First-principles data

We ran DFT (r2SCAN) on Mg2TiPd9 [P4/mmm] and found that its bandwidth of hyperbolic dispersion is 0.00 eV and its interband ε2 averaged over 800–2500 nm is 33.

We ran DFT (r2SCAN) on Sr2Zn2In [C2/c] and found that its bandwidth of hyperbolic dispersion is 0.00 eV and its interband ε2 averaged over 800–2500 nm is 45.

We ran r2SCAN+rVV10 on CaIn2Sb [I-4m2] and found that its bandwidth of hyperbolic dispersion is 0.00 eV and its interband ε2 averaged over 800–2500 nm is 57.

We ran DFT (r2SCAN) on Sr4Pt2Al3 [C2/m] and found that its bandwidth of hyperbolic dispersion is 0.00 eV and its interband ε2 averaged over 800–2500 nm is 34.

We ran DFT (r2SCAN) on AcMg2Pt [Cmcm] and found that its bandwidth of hyperbolic dispersion is 0.00 eV and its interband ε2 averaged over 800–2500 nm is 37.

We ran DFT (r2SCAN) on Zr3Cu2Zn [Cmmm] and found that its bandwidth of hyperbolic dispersion is 0.00 eV and its interband ε2 averaged over 800–2500 nm is 36.

We ran DFT (r2SCAN) on CrFe3 [Cmmm] and found that its bandwidth of hyperbolic dispersion is 0.00 eV and its interband ε2 averaged over 800–2500 nm is 46.

When Y2CuAu3Ga4 [P-4m2] is calculated with DFT (r2SCAN), the bandwidth of hyperbolic dispersion is 0.00 eV and the interband ε2 averaged over 800–2500 nm is 27.

We ran DFT (r2SCAN) on Ti2Nb3Al3 [Pmmm] and found that its bandwidth of hyperbolic dispersion is 0.00 eV and its interband ε2 averaged over 800–2500 nm is 55.

When La4Sb2PTe [P2/m] is calculated with r2SCAN+rVV10, the bandwidth of hyperbolic dispersion is 0.00 eV and the interband ε2 averaged over 800–2500 nm is 2.0.

When Ba2Mg2Ga [C2/c] is calculated with DFT (r2SCAN), the bandwidth of hyperbolic dispersion is 0.00 eV and the interband ε2 averaged over 800–2500 nm is 32.

When ZrAgIn [P-6m2] is calculated with DFT (r2SCAN), the bandwidth of hyperbolic dispersion is 0.00 eV and the interband ε2 averaged over 800–2500 nm is 37.